DFT results

F-passivated 2×1 Si(100) surface with each dimer atom capped by a single F, one impact of a neutral 25 eV Xe atom, incident along the normal, aimed at a point 0.1 Å from the highest Si atom, on a line that passes 0.59 Å from F 1.5 Å above the top and 0.10 Å from Si at the top, slab at 0 K by r2SCAN molecular dynamics (remark: one trajectory, not a mean) -> kinetic energy of the atoms remaining in or on the target in the last MD frame (548 fs) 3.84 eV, change in potential energy ΔU at the end of the trajectory, t = 548 fs 11.93 eV, energy dissipated by the damping representing the surrounding solid by the end of the 548 fs run 6.75 eV